Calculated properties

formula & space group & theory & remark & highest optical phonon frequency at Γ [cm^-1] \\
\hline
HgZn4SeTe4 & Cm & PET-MAD-S 1.6 (machine-learned potential) & without LO-TO splitting & 205 \\
MoPt2SiGe2 & Pmc21 & DFT-PBEsol & without LO-TO splitting & 392 \\
barium aluminum germanide (Ba$_3$Al$_2$Ge$_4$) & C2/m, monoclinic & PET-MAD-S 1.6+D3(BJ) (machine-learned potential) & without LO-TO splitting & 315 \\
Rh$_5$Pt$_2$ intermetallic & I4/mmm, tetragonal & PET-OMat-S (machine-learned potential) & without LO-TO splitting & 219 \\
Ti$_2$Ni$_2$Al intermetallic & P4/mbm, tetragonal & DFT-PBEsol & without LO-TO splitting & 297 \\
Mg2Au9 & C2/m & SevenNet-0 (machine-learned potential) & without LO-TO splitting & 205 \\
CaIrSn & P-62m & DFT-PBEsol & without LO-TO splitting & 222 \\
TiNb2Ga2 & P4/mbm & MACE-MPA-0 (machine-learned potential) & without LO-TO splitting & 261 \\
CuZnAs & P-3m1 & PET-MAD-S 1.6 (machine-learned potential) & without LO-TO splitting & 227 \\
Zn$_2$CdS$_2$Te & P3m1, trigonal & SevenNet-l3i5 (machine-learned potential) & without LO-TO splitting & 288 \\
WMoC & P-3m1 & DFT-PBEsol & without LO-TO splitting & 638 \\
HfZrSn intermetallic & P4/nmm, tetragonal & MACE-MPA-0 (machine-learned potential) & without LO-TO splitting & 168 \\
HfPt2S2Se4 & C2/m & SevenNet-l3i5+D3(BJ) (machine-learned potential) & without LO-TO splitting & 312 \\
scandium hafnium boride (Sc$_2$HfB$_6$) & P6/mmm, hexagonal & DFT-PBEsol & without LO-TO splitting & 824 \\
IrCo$_4$Pt intermetallic & P$\bar{3}$m1, trigonal & DFT-PBEsol & without LO-TO splitting & 300 \\
lutetium thallium fluoride (Lu$_2$TlF$_7$) & Cmmm, orthorhombic & PET-MAD-S 1.6 (machine-learned potential) & without LO-TO splitting & 508 \\
Ba6Pt2Au & P-31m & PET-MAD-S 1.6 (machine-learned potential) & without LO-TO splitting & 106 \\
Ti$_4$CoPd intermetallic & P4/mmm, tetragonal & DFT-PBEsol & without LO-TO splitting & 327 \\
AlIn$_2$NiIr$_2$Ti$_3$ & Amm2, orthorhombic & DFT-PBEsol & without LO-TO splitting & 369 \\
Fe$_2$PtNi intermetallic & I$\bar{4}$m2, tetragonal & PET-OMat-S (machine-learned potential) & without LO-TO splitting & 240 \\
calcium bismuth antimonide (Ca$_2$BiSb) & R3m, rhombohedral & DFT-PBEsol & without LO-TO splitting & 209 \\
TlLaSeTe & R3m, rhombohedral & PET-MAD-S 1.6 (machine-learned potential) & without LO-TO splitting & 135 \\
indium gallium selenide (InGa$_3$Se$_4$) & P2/m, monoclinic & PET-MAD-S 1.6+D3(BJ) (machine-learned potential) & without LO-TO splitting & 295 \\
Y$_4$Au$_5$In intermetallic & P4/mmm, tetragonal & PET-MAD-S 1.6 (machine-learned potential) & without LO-TO splitting & 170 \\
potassium thallium chloride (KTlCl$_2$) & Fm$\bar{3}$m, cubic & DFT-PBEsol & without LO-TO splitting & 136 \\
Al$_4$ZnAs$_4$Se & R3m, rhombohedral & MACE-MPA-0+D3(BJ) (machine-learned potential) & without LO-TO splitting & 364 \\
CoPd$_3$Ni$_3$ intermetallic & Imm2, orthorhombic & PET-OMat-S (machine-learned potential) & without LO-TO splitting & 243 \\
Ti$_2$MnIn intermetallic & P4/mmm, tetragonal & MACE-MPA-0 (machine-learned potential) & doubtful: it relaxed to a cell whose proportions differ from the given one's by over 8%; without LO-TO splitting & 215 \\
TiMo$_2$ intermetallic & I4/mmm, tetragonal & MACE-MPA-0 (machine-learned potential) & without LO-TO splitting & 247 \\
vanadium chromium germanide (V$_3$Cr$_3$Ge$_2$) & R32, rhombohedral & DFT-r2SCAN & without LO-TO splitting & 321 \\
Hf$_3$C$_2$N & P$\bar{3}$m1, trigonal & PET-OMAD-S (machine-learned potential) & without LO-TO splitting & 647 \\
La3RhPt2In3 & P-62m & DFT-PBEsol & without LO-TO splitting & 175 \\